orthorhombic SrPd2Sb (100) surface (No. 62), 7.8 Å film
functional: DFT-PBEsol
density of states within about 0.2 eV of the Fermi level: 0.658 states/eV per atom

monoclinic ZrVS4 (010) surface (No. 7), 12.0 Å film
functional: DFT-PBEsol
density of states within about 0.2 eV of the Fermi level: 0.376 states/eV per atom
spin polarisation near the Fermi level: 96.20 %
largest spin moment on one atom: 1.184 μB

Y2ScRh3 (Cmmm), (100) surface, 9.4 Å film
functional: DFT-HSE06
remark: doubtful
density of states within about 0.2 eV of the Fermi level: 0.479 states/eV per atom

orthorhombic V5Mn6Si (010) surface (No. 65), 12.0 Å film
functional: DFT-r2SCAN
remark: doubtful
density of states within about 0.2 eV of the Fermi level: 0.528 states/eV per atom
spin polarisation near the Fermi level: -1.29 %
largest spin moment on one atom: 3.471 μB

tetragonal AgCu4 (001) surface (No. 129), 17.1 Å film
functional: DFT-HSE06
density of states within about 0.2 eV of the Fermi level: 0.224 states/eV per atom

tetragonal ZrNb4Mn5 (101) surface (No. 123), 11.9 Å film
functional: WC
density of states within about 0.2 eV of the Fermi level: 0.614 states/eV per atom
spin polarisation near the Fermi level: -0.73 %
largest spin moment on one atom: 3.409 μB

Ni4GeSi3 (Pmn21), (010) surface, 10.4 Å film
functional: DFT-HSE06
remark: doubtful
density of states within about 0.2 eV of the Fermi level: 0.243 states/eV per atom

monoclinic Hf5TiN5 (100) surface (No. 12), 9.4 Å film
functional: r2SCAN+SOC
density of states within about 0.2 eV of the Fermi level: 0.444 states/eV per atom

hexagonal MnNi5 (10-10) surface (No. 189), 7.4 Å film
functional: DFT-PBEsol
density of states within about 0.2 eV of the Fermi level: 1.583 states/eV per atom
spin polarisation near the Fermi level: -54.28 %
largest spin moment on one atom: 3.078 μB

La2Pd4InAl (P-3m1), (10-10) surface, 7.8 Å film
functional: WC
remark: doubtful
density of states within about 0.2 eV of the Fermi level: 0.597 states/eV per atom

orthorhombic TiRu6Al5 (010) surface (No. 65), 19.0 Å film
functional: DFT-PBEsol
density of states within about 0.2 eV of the Fermi level: 0.810 states/eV per atom

PtCu2, (001) surface slab, about 11 Å thick, with Ag for the outermost Cu
functional: DFT-r2SCAN
remark: doubtful
density of states within about 0.2 eV of the Fermi level: 0.451 states/eV per atom

cubic HfAgCuIn (110) surface (No. 216), 9.2 Å film
functional: DFT-PBEsol
remark: doubtful
density of states within about 0.2 eV of the Fermi level: 0.513 states/eV per atom

PrCd2, (10-10) film, about 9 Å thick
functional: DFT-r2SCAN
density of states within about 0.2 eV of the Fermi level: 1.192 states/eV per atom
spin polarisation near the Fermi level: 41.09 %
largest spin moment on one atom: 2.592 μB

AuSb2S2 (P21/m)
functional: DFT-HSE06
density of states within about 0.2 eV of the Fermi level: 0.146 states/eV per atom

tetragonal VNi2Al (110) surface (No. 123), 9.3 Å film
functional: DFT (LDA)
density of states within about 0.2 eV of the Fermi level: 0.839 states/eV per atom

Ag8Ge, (100) surface slab, about 9 Å thick, with Au for the outermost Ag
functional: DFT-HSE06
remark: doubtful
density of states within about 0.2 eV of the Fermi level: 0.210 states/eV per atom

Zr2CoGa (P21/m), (010) surface, 11.3 Å film
functional: DFT-r2SCAN
density of states within about 0.2 eV of the Fermi level: 0.824 states/eV per atom

tetragonal BaCa4Zn (No. 123)
functional: DFT-HSE06
density of states within about 0.2 eV of the Fermi level: 1.026 states/eV per atom

Hf4TiN5 (I4/m), (100) surface, 14.1 Å film
functional: DFT-r2SCAN
density of states within about 0.2 eV of the Fermi level: 0.379 states/eV per atom

hexagonal HfPdIn (10-10) surface (No. 189), 13.1 Å film
functional: DFT-HSE06
density of states within about 0.2 eV of the Fermi level: 0.449 states/eV per atom

monoclinic Ca2Cu2Ga (No. 15)
functional: HSEsol
density of states within about 0.2 eV of the Fermi level: 0.459 states/eV per atom

hexagonal ZrTi6Sb6 (10-11) surface (No. 191), 8.6 Å film
functional: vdW-DF2
density of states within about 0.2 eV of the Fermi level: 0.931 states/eV per atom

tetragonal NiAu4Cu5 (No. 123)
functional: r2SCAN+rVV10
density of states within about 0.2 eV of the Fermi level: 0.343 states/eV per atom